Formula	System	Method	Remark	Zn 1s XPS binding energy shift (initial-state approximation) referenced to the mean of all Zn sites in the defect-free film [eV]	Initial-state Zn 1s core-level shift (CLS) from the same atom's binding energy in the pristine structure [eV]
amorphous In-Ga-Zn oxide (In:Ga:Zn = 4:2:3)	Zn atom (bonded to 4 O; 3.52 Å from the defect) at an O vacancy holding one H (charge -1; as H on metal; the missing O was bonded to 2 In and 2 Ga; nearest metals In at 1.5 Å, Zn at 1.7 Å, In at 2.3 Å, Ga at 2.8 Å and Ga at 3.7 Å)	r2SCAN	not checked against measurements; a learned potential made the glass; metals trap two of the electrons, and in HSE06 such forms are almost never as stable as charge +1; without the cell's charged background, about 0.2 eV higher per unit of positive charge; with the core hole its sign may differ	0.41	0.07
amorphous In-Ga-Zn oxide (In:Ga:Zn = 3:2:1)	Zn atom (bonded to 5 O; 3.88 Å from the defect) at an O vacancy holding one H (charge +1; as H on metal; the missing O was bonded to 3 In and 1 Ga; nearest metals In at 1.9 Å, In at 2.2 Å, In at 2.6 Å, Ga at 2.7 Å and In at 3.8 Å)	r2SCAN	not checked against measurements; a learned potential made the glass; without the cell's charged background, about 0.2 eV higher per unit of positive charge; with the core hole its sign may differ	-0.14	-0.07
amorphous form of InGaZnO4	Zn atom (bonded to 5 O; 3.98 Å from the defect) at an O vacancy holding two H (charge 0; as two H on metals; the missing O was bonded to 2 In and 1 Ga; nearest metals In at 2.0 Å, Ga at 2.0 Å, In at 2.9 Å, Ga at 3.6 Å and Ga at 3.9 Å)	r2SCAN	not checked against measurements; a learned potential made the glass; includes a lasting rearrangement of the glass; with the core hole its sign may differ	0.24	0.20
a-In–Ga–Zn–O with cation ratio In:Ga:Zn = 1:1:4	Zn atom (bonded to 5 O; to 4 O without the defect; 3.66 Å from the defect) at an O vacancy holding one H (charge -1; as H on metal; the missing O was bonded to 1 Ga and 3 Zn; nearest metals Ga at 1.7 Å, Zn at 2.0 Å, Zn at 2.5 Å, Zn at 2.6 Å and Zn at 3.3 Å)	r2SCAN	not checked against measurements; a learned potential made the glass; it may ionize in a larger cell; metals trap two of the electrons, and in HSE06 such forms are almost never as stable as charge +1; includes a lasting rearrangement of the glass; without the cell's charged background, about 0.2 eV higher per unit of positive charge; with the core hole its sign may differ	0.18	-0.23
amorphous indium zinc oxide with an atomic In:Zn ratio of 1:3	Zn atom (bonded to 4 O; 3.22 Å from the defect) at an O vacancy (charge 0; the missing O was bonded to 1 In and 3 Zn; nearest metals Zn at 1.7 Å, In at 1.9 Å, Zn at 2.1 Å, Zn at 2.4 Å and Zn at 3.2 Å)	r2SCAN	not checked against measurements; a learned potential made the glass; it may ionize in a larger cell; with the core hole its sign may differ	-0.24	0.14
a-In–Ga–Zn–O with cation ratio In:Ga:Zn = 1:1:2	Zn atom (bonded to 4 O; 3.77 Å from the defect) at an O vacancy (charge +2; the missing O was bonded to 1 Ga and 2 Zn; nearest metals Zn at 1.9 Å, Zn at 2.1 Å, Ga at 2.6 Å, Ga at 3.1 Å and Zn at 3.2 Å)	r2SCAN	not checked against measurements; a learned potential made the glass; without the cell's charged background, about 0.2 eV higher per unit of positive charge; with the core hole its sign may differ	0.31	0.07
a-In–Ga–Zn–O with cation ratio In:Ga:Zn = 2:2:1	Zn atom (with a share of the trapped electrons; neighbours O at 1.98, 1.98 and 2.01 Å; nearest metal In at 2.62 Å; 5.42 Å from the defect) at interstitial H (charge -1; as a hydroxyl; nearest metals In at 2.6 Å, In at 2.8 Å, In at 2.9 Å, Ga at 3.0 Å and In at 3.1 Å)	r2SCAN	not checked against measurements; a learned potential made the glass; the structure isn't a minimum in HSE06; metals trap two of the electrons, and in HSE06 such forms are almost never as stable as charge +1; includes a lasting rearrangement of the glass; without the cell's charged background, about 0.2 eV higher per unit of positive charge; with the core hole its sign may differ	0.56	0.61
amorphous In-Ga-Zn oxide (In:Ga:Zn = 2:1:1)	Zn atom (neighbours O at 1.91, 2.02, 2.02 and 2.08 Å; nearest metal In at 3.10 Å; 2.41 Å from the defect) at interstitial H (charge +1; as a hydroxyl; nearest metals Zn at 2.4 Å, In at 2.6 Å, Zn at 2.6 Å, Ga at 2.7 Å and In at 2.8 Å)	r2SCAN	not checked against measurements; a learned potential made the glass; includes a lasting rearrangement of the glass; without the cell's charged background, about 0.2 eV higher per unit of positive charge; with the core hole its sign may differ	0.36	-0.48